Computed values

* Cd4HgS5 [R3m]: Stillinger-Weber (force field) C44 34.49 GPa
* Hf4Ti3N7 [R-3m]: SevenNet-0 (machine-learned potential) C44 153.7 GPa, ν (Hill average) 0.328
* FeCo2Pd [P4mm]: EAM (force field) C44 98.53 GPa
* CoPtNi [P3m1]: EAM (force field) C44 53.77 GPa